Compound & Symmetry & System & Functional & Remark & Result \\
\hline
tetragonal Ba$_{2}$PdF$_{6}$ & I4/mmm & - & mBEEF & doubtful: a missing or small moment may come from starting with too little spin, or none & density of states within about 0.2 eV of the Fermi energy 0.158 states/eV per atom \\
cubic CaMgAu$_{4}$ & F$\bar{4}$3m & - & HSE06 hybrid DFT & - & density of states within about 0.2 eV of the Fermi energy 0.460 states/eV per atom \\
tetragonal NbRh$_{8}$ & I4/mmm & - & DFT (PBEsol) & - & density of states within about 0.2 eV of the Fermi energy 1.124 states/eV per atom \\
orthorhombic AgNiCuAl & Pmmm & - & DFT-LDA & - & density of states within about 0.2 eV of the Fermi energy 0.397 states/eV per atom; average Fermi velocity 6.271 10⁵ m/s \\
YbPt & Pm-3m & - & WC & doubtful: the average over energy may be far from the value at the Fermi level itself, and can even change the other way & density of states within about 0.2 eV of the Fermi energy 9.885 states/eV per atom \\
W5Al2CN2 & R-3m & - & DFT (PBEsol) & - & density of states within about 0.2 eV of the Fermi energy 0.634 states/eV per atom \\
orthorhombic TiTaRu$_{3}$Al$_{3}$ & Pmm2 & - & OFR2 & - & density of states within about 0.2 eV of the Fermi energy 0.653 states/eV per atom \\
tetragonal HfZrInAl & P4mm & - & r2SCAN+SOC & - & density of states within about 0.2 eV of the Fermi energy 0.670 states/eV per atom; average Fermi velocity 4.154 10⁵ m/s \\
cubic Lu$_{6}$Al$_{2}$O & Fm$\bar{3}$m & - & TM & - & density of states within about 0.2 eV of the Fermi energy 0.798 states/eV per atom \\
GdYSb2 & R-3m & - & r2SCAN meta-GGA & - & density of states within about 0.2 eV of the Fermi energy 0.117 states/eV per atom; spin polarization ratio near the Fermi energy 12.69 %; max. atomic spin moment m$_{s}$ 6.809 μB \\
1T-vanadium disulfide & P$\bar{3}$m1 & - & OFR2 & - & density of states within about 0.2 eV of the Fermi energy 0.750 states/eV per atom; average Fermi velocity 2.996 10⁵ m/s \\
orthorhombic Sr$_{4}$Ni$_{3}$As & Pmm2 & - & r2SCAN+rVV10 & - & density of states within about 0.2 eV of the Fermi energy 0.532 states/eV per atom \\
tetragonal Ni$_{4}$Cu$_{3}$ & I4/mmm & -0.75% isotropic strain within the (001) plane & HSE06 hybrid DFT & - & density of states within about 0.2 eV of the Fermi energy 0.372 states/eV per atom; spin polarization ratio near the Fermi energy -45.74 %; max. atomic spin moment m$_{s}$ 0.932 μB \\
AuCuPS4 & I-4 & - & WC & - & density of states within about 0.2 eV of the Fermi energy 0.539 states/eV per atom \\
VMnFeMg & F-43m & - & MS-PBEl & doubtful & density of states within about 0.2 eV of the Fermi energy 0.674 states/eV per atom; average Fermi velocity 3.255 10⁵ m/s; spin polarization ratio near the Fermi energy -17.67 %; max. atomic spin moment m$_{s}$ 3.570 μB \\
cubic SrCaFePbO$_{6}$ & F$\bar{4}$3m & - & LDA+U & - & density of states within about 0.2 eV of the Fermi energy 0.114 states/eV per atom; spin polarization ratio near the Fermi energy 99.13 %; max. atomic spin moment m$_{s}$ 3.675 μB \\